Computed values

formula & space group & theory & result \\
\hline
LaMoGe3 & P63/mmc & r2SCAN meta-GGA & elastic constant (C11) 228 GPa; elastic constant (C12) 74.3 GPa; elastic constant (C13) 61.8 GPa; elastic constant (C33) 203 GPa; elastic constant (C44) 74.1 GPa \\
Mg2ZrRh & P4mm & r2SCAN meta-GGA & field gradient Vzz (Zr) 1.94 ×10²¹ V/m²; field gradient's asymmetry (Zr) 0.00; quadrupole coupling size (Zr) 8.26 MHz; highest NQR line (Zr) 2.48 MHz; field gradient Vzz (Rh) -5.18 ×10²¹ V/m²; field gradient's asymmetry (Rh) 0.00 \\
Ga2S3 & P6122 & r2SCAN meta-GGA & electrons per atom (filled shells, Ga 4s) 1.0; band centre from the valence band top (filled shells, Ga 4s) -7.55 eV; electrons per atom (filled shells, Ga 4p) 1.6; electrons per atom (filled shells, S 3p) 4.6; band centre from the valence band top (filled shells, S 3p) -2.67 eV \\
CrMoTe$_4$ & P1, no. 1 & r²SCAN+rVV10 & mean Bader charge (Cr) 0.92 e; mean Bader charge (Mo) 0.75 e; mean Bader charge (Te) -0.42 e \\